Simulation summary

* cubic Mg3CdTe4 (P-43m), Cr at the Cd position (Cr_Cd), an ordered alloy: HSE06 hybrid DFT (remark: this method missed its lab check on levels) zero phonon line (hole capture at charge -1) 1.88 eV, relaxation energy (hole capture at charge -1) 0.24 eV, mean phonon energy (hole capture at charge -1) 26 meV, lower bound on the Huang Rhys factor (hole capture at charge -1) 9.0, classical barrier to nonradiative capture (hole capture at charge -1) 2.86 eV, emission peak if radiative (hole capture at charge -1) 1.64 eV
* Pt(CH2CHCH2)2* → Pt(CH2CHCH2)(CH2CHCH)* + H* on Si-terminated PtSi(011) (b < a < c) with 17.7 Pt nm⁻² preadsorbed, 1.58 nm² cell: harmonic transition-state theory on r2SCAN+rVV10//rev-vdW-DF2 (remark: the same calculation in rev-vdW-DF2 missed its lab check on clean surfaces' barriers; DFT didn't follow the whole path; may be too fast, as any rise to the separated fragments isn't counted) log10 of the reaction probability per collision from the gas (300 °C) 0.0
* indium zinc oxide (amorphous, 5 In per 1 Zn), O atom (bonded to 3 In and 1 Zn; 3.04 Å from the defect) at an O vacancy (charge 0; the missing O was bonded to 1 In and 2 Zn; nearest metals Zn at 1.6 Å, Zn at 1.6 Å, In at 1.8 Å, In at 3.1 Å and In at 3.6 Å): HSE06 on r2SCAN geometries (remark: such values missed their lab check; a learned potential made the glass) quadrupole coupling C_Q of ¹⁷O -2.69 MHz
* amorphous In-Ga-Zn oxide (In:Ga:Zn = 4:1:1), O atom (bonded to 2 In and 2 Zn; 3.73 Å from the defect) at an O vacancy holding two H (charge +2; as one H on metal and a hydroxyl; the missing O was bonded to 4 In; nearest metals In at 2.1 Å, In at 2.3 Å, In at 2.5 Å, In at 2.6 Å and Ga at 3.3 Å): r2SCAN meta-GGA (remark: not checked against measurements; a learned potential made the glass; without the cell's charged background, about 0.2 eV higher per unit of positive charge; with the core hole its sign may differ) initial-state O 1s binding-energy shift (relative to its element's mean in the defect-free film) -0.50 eV, initial-state O 1s binding-energy shift (relative to the same atom without the defect) 0.07 eV
* cubic Al8SbAs7 (F-43m), P at the Al position (P_Al), an ordered alloy, on the 16e site with 3 As + 1 Sb neighbours at a mean 2.49 Å: G0W0 from r2SCAN + r2SCAN relaxation energies (remark: not converged with the cell's size; not checked against measurements) transition level above valence band (+2/+1) 0.79 eV, transition level above valence band (+1/0) 1.16 eV
* the transition state of the gas-phase ligand exchange SiH2ICH2CH3 + Zn(C2H5)2 → SiH2(CH2CH3)2 + Zn(C2H5)I, singlet path: ωB97X-D3(BJ) Zn-I distance (forming bond) 2.73 Å, Zn-I Mayer bond order (forming bond) 0.43
* monoclinic HfO2 (P21/c), C–Ca complex (C_O–Ca_Hf), charge 0, spin 1, on the O site with 3 Hf at a mean 2.08 Å, about C1 symmetry, nucleus: O with 3 Hf at 2.13 to 2.19 Å and 1 Ca at 2.36 Å, 2.79 Å from the atom with the most spin: HSE06 hybrid DFT net p spin on the atom (in its PAW sphere) 0.019 electrons
* Cl-covered GaAs(110) at a coverage of 13.3 Cl atoms/nm², starting from the clean surface, removal of one surface atom as GaCl3(g), 1.35 nm² cell: RPBE//r2SCAN+rVV10 (remark: not checked against measurements; a rebuilt layer, which a real surface needn't reach; an upper bound) removal energy (at the easiest site found, with any ligands taken from the surface) -0.17 eV
* alpha-Ga2O3 (R-3c), N on O's site, charge +5, N relaxed off the site, like an interstitial beside a vacancy: r2SCAN meta-GGA displacement of N from the lattice site 1.58 Å
* gaseous Ir(SiH3)(CO), name: carbonyl(silyl)iridium: binary-encounter-Bethe (BEB) theory on G0W0 levels//ωB97X-D3(BJ) (remark: not checked against measurements) total electron-impact ionization cross section at 10 eV 0.599 Å², total electron-impact ionization cross section at 12 eV 1.75 Å², total electron-impact ionization cross section at 15 eV 3.93 Å², total electron-impact ionization cross section at 20 eV 7.39 Å², total electron-impact ionization cross section at 30 eV 11.9 Å², total electron-impact ionization cross section at 50 eV 15.0 Å²
* the reaction SiH3Cl* → SiH2Cl* + H* on Ru/Si-terminated CsCl-type RuSi(110) precovered with 7.2 Cl per nm², 0.97 nm² cell: rev-vdW-DF2 (remark: the surface itself rearranges; the layer rearranges into a higher form than its reference, and a lower one may exist) Si-H distance in the transition state (breaking bond) 2.56 Å, magnitude of the transition state's imaginary frequency (rigid slab) 240 cm-1, net Bader charge on the adsorbate in the transition state -0.12 e, zero-point correction to the forward barrier -0.05 eV
* t-Hf0.5Zr0.5O2 (101) slab in vacuum (P42/nmc, 6 cation layers), indexed on a 3.6 × 3.6 × 5.2 Å cell, Hf and Zr in alternate planes, bare, doped with 1 La for Hf and 1 F for O per 45 Å² cell, dopants in the outermost cation layer: one-shot HSE06 on r2SCAN+rVV10 orbitals and geometries (remark: not checked against measurements; the doped film is only metastable) solution energy (taking up hexagonal La2O3 and HF and giving off monoclinic HfO2 and H2O) -2.926 eV per La
* MeCp(ads) → cyclo[C(CH2)CHCHCHCH](ads) + H(ads) on Ir(100): optB88-vdW//rev-vdW-DF2 (remark: not checked against measurements) reaction energy (each species adsorbed separately) -0.39 eV
* Ti(C6H6)2* → Ti(C6H6)* + C6H6* on C54-TiSi2(111) (Si-terminated) with 13.2 H/nm² preadsorbed, 1.82 nm² cell: harmonic transition-state theory on RPBE//rev-vdW-DF2 (remark: the surface itself rearranges; the layer rearranges into a lower form than its reference; the layer has a lower arrangement that the search missed; counts from the reactant's rearranged layer; the search may have missed a lower arrangement of the layer; may include a further rebuilding of the surface; DFT didn't follow the whole path; the saddle is mainly another motion than the bond's breaking; may be too fast, as any rise to the separated fragments isn't counted; the reactant is unbound in this method, so this means little) log10 of the forward rate constant in s⁻¹ (200 °C) -1.9, log10 of the forward rate constant in s⁻¹ (300 °C) 0.5, log10 of the forward rate constant in s⁻¹ (400 °C) 2.1
* reaction Zr(MeCp)2* + H* → Zr(MeCp)* + MeCpH* on Al-terminated D023-ZrAl3(110), MeCpH: 1-methylcyclopentadiene: rev-vdW-DF2 (remark: this method puts whole depositions too far uphill) reaction energy (each species adsorbed separately) -0.11 eV
* W (Im-3m), ordered substitutional alloy with As occupying 1/16 of the W sites, neutral W15As cell of symmetry Pm-3m, in tension along [100], other stresses relaxed: DFT (PBEsol) true tensile stress (at 15% tensile strain) 23.2 GPa, true tensile stress (at 17.5% tensile strain) 20.8 GPa
* wurtzite GaN (P63mc), F on N's site next to Mg on Ga's site, charge 0, spin 1/2, about C1 symmetry, nucleus: N with 4 Ga at 1.94 to 1.96 Å, 1.96 Å from the atom with the most spin: r2SCAN on HSE06 geometries (remark: this charge is never the stable one; in a test radical the isotropic part was over 25% off the all-electron value) isotropic ¹⁴N hyperfine coupling a 28.4 MHz, axial ¹⁴N hyperfine coupling b (A∥ = a + 2b) 3.00 MHz
* isolated Mo adatom at the A-type step (square microfacet) of Pd(111): DFT (PBEsol) (remark: the adatom is metastable, as it's lower once it enters or rearranges the surface; functionals disagree on its spin) distance to the nearest Pd atom (at the step's foot) 2.38 Å, Bader charge (at the step's foot) 0.93 e, magnitude of its Hirshfeld spin moment (at the step's foot) 0.00 μB
* amorphous mixed oxide of indium, gallium and zinc in the atomic proportions 3:1:2, In atom (bonded to 5 O and 1 H; to 6 O without the defect; 1.90 Å from the defect) at an O vacancy with one H 3.6 Å away (charge -1; as H on metal; the missing O was bonded to 3 In and 1 Ga; the metals nearest to the vacant site are Zn at 1.5 Å, Ga at 1.6 Å, In at 2.5 Å, Zn at 2.8 Å and Zn at 3.5 Å): HSE06 on r2SCAN geometries (remark: such values missed their lab check, which had only other elements; a learned potential made the glass; it may ionize in a larger cell; metals trap two of the electrons, and in HSE06 such forms are almost never as stable as charge +1) quadrupole coupling C_Q of ¹¹⁵In 270 MHz
* indium gallium oxide (amorphous, 1 In per 1 Ga), O atom (of a hydroxyl; neighbours Ga at 2.06 Å (which has 5 O), In at 2.24 Å (4 O), In at 2.30 Å (5 O); H at 0.977 Å; 0.98 Å from the defect) at interstitial H (charge -1; as a hydroxyl; nearest metals Ga at 2.6 Å, In at 2.7 Å, In at 2.9 Å, In at 2.9 Å and Ga at 2.9 Å): r2SCAN ΔSCF (remark: a learned potential made the glass; metals trap two of the electrons, and in HSE06 such forms are almost never as stable as charge +1; without the cell's charged background, about 0.2 eV higher per unit of positive charge) core-level O 1s binding-energy shift (relative to its element's mean in the defect-free film) 1.21 eV
* amorphous In-Ga-Zn oxide (In:Ga:Zn = 5:1:6), Zn atom (bonded to 4 O at 1.95 to 1.98 Å), defect-free, quenched sample 6: HSE06 on r2SCAN geometries (remark: such values missed their lab check; a learned potential made the glass) quadrupole coupling C_Q of ⁶⁷Zn 8.1 MHz
* indium zinc oxide (amorphous, 1 In per 2 Zn), H atom (neighbours Zn at 1.69 Å (which has 3 O), In at 2.08 Å (5 O), Zn at 2.16 Å (4 O); nearest O at 2.63 and 2.84 Å) at an O vacancy holding one H (charge +1; as H on metal; the missing O was bonded to 2 In and 2 Zn; nearest metals Zn at 2.0 Å, In at 2.1 Å, Zn at 2.1 Å, In at 2.5 Å and Zn at 2.9 Å): HSE06 on r2SCAN geometries (remark: such values missed their lab check, which had only other elements; a learned potential made the glass) quadrupole coupling C_Q of ²H 0.042 MHz, field-gradient asymmetry η 0.33
* amorphous In-Zn oxide (In:Zn = 1:5), O atom (of a hydroxyl; neighbours Zn at 1.97 Å (which has 4 O), Zn at 2.09 Å (4 O), Zn at 2.22 Å (5 O); H at 0.993 Å; 0.99 Å from the defect) at interstitial H (charge +1; as a hydroxyl; nearest metals Zn at 2.3 Å, Zn at 2.4 Å, Zn at 2.5 Å, Zn at 2.5 Å and Zn at 2.8 Å): HSE06 ΔSCF on r2SCAN geometries (remark: a learned potential made the glass; without the cell's charged background, about 0.2 eV higher per unit of positive charge) core-level O 1s binding-energy shift (relative to its element's mean in the defect-free film) 1.49 eV
* bixbyite In2O3 (Ia-3), Mn on In's site, on the In site with 6 O neighbours at a mean 2.19 Å, net spin 3 μB at charge +1 and 4 μB at charge 0, in a metastable form at charge +1: HSE06 hybrid DFT mass-weighted displacement ΔQ between the charge states (+1/0) 2.50 amu^½ Å, largest displacement of an atom between the charge states (+1/0) 0.30 Å
* amorphous Ga-Zn oxide (Ga:Zn = 1:1), Ga atom (bonded to 4 O at 1.84 to 1.92 Å), defect-free, quenched sample 3: HSE06 on r2SCAN geometries (remark: such values missed their lab check; a learned potential made the glass) quadrupole coupling C_Q of ⁷¹Ga 13.6 MHz
* tetragonal NbAl3 (I4/mmm), Ti impurity, rich limits set by the pure elements or spontaneous vacancies, ignoring other compounds: r2SCAN meta-GGA (remark: this method missed its lab check; this route is in doubt) equilibrium activation energy of diffusion by Al vacancies, from its most stable site (Nb-rich) 2.99 eV, equilibrium activation energy of diffusion by Al vacancies, from its most stable site (Al-rich) 5.80 eV
* gas-phase dissociative ionization e⁻ + BPhCl2 → BCl2⁺ + Ph + 2 e⁻: CCSD(T)//ωB97X-D3(BJ) (remark: not checked against measurements) thermochemical threshold energy at 0 K 12.47 eV
* gallium zinc oxide (amorphous, 2 Ga per 1 Zn), O atom (bonded to 2 Ga and 1 Zn at 1.83 to 1.94 Å) (the higher in coupling of 2 such), defect-free, quenched sample 3: HSE06 on r2SCAN geometries (remark: such values missed their lab check; a learned potential made the glass) quadrupole coupling C_Q of ¹⁷O 6.25 MHz
* single Ag atom adsorbed at the B step edge (triangular microfacet) of Zn(0001): RPBE energy at the step's foot relative to the terrace -0.653 eV
* transition state of the gas-phase abstraction TaH3Cp2 + CH3 → TaH2Cp2 + CH4, doublet path: ωB97X-D3(BJ) Ta-H distance (breaking bond) 1.78 Å, Ta-H Mayer bond order (breaking bond) 0.79, C-H distance (forming bond) 1.96 Å, C-H Mayer bond order (forming bond) 0.10
* 4H-SiC, Si–Ti complex (Si_C–Ti_Si), 4H polytype, charge +3, Cs symmetry, local vibrational mode: the 2nd highest of 6, mostly of atoms other than the defect's Si, in a phonon gap: r2SCAN meta-GGA (remark: the ground state's spin is unsure) share of the mode's kinetic energy (on a C 1.87 Å from the defect's Si) 0.23, share of the mode's kinetic energy (on a C 1.88 Å from the defect's Si) 0.19, share of the mode's kinetic energy (on a nearby C, the higher in share of 2 such) 0.07, share of the mode's kinetic energy (on a C 1.81 Å from the defect's Si) 0.04, share of the mode's kinetic energy (on a nearby C, the lower in share of 2 such) 0.03
* gallium zinc oxide (amorphous, 1 Ga per 5 Zn), O atom (neighbours Zn at 1.95 Å (which has 4 O), Zn at 1.97 Å (4 O), Zn at 1.97 Å (4 O), Zn at 2.00 Å (4 O)), defect-free, quenched sample 2, 1 eV broadening, energy scale calibrated to ZnO's measured peak: r2SCAN with a full core hole (remark: such values missed their lab check; a learned potential made the glass) onset of the O K-edge absorption (where the cross-section reaches 0.25 Mb) 532.43 eV, centroid of the O K-edge absorption (over 528 to 548 eV) 538.43 eV, peak energy of the O K-edge absorption (1st of 2 peaks) 535.2 eV, peak energy of the O K-edge absorption (2nd of 2 peaks) 540.5 eV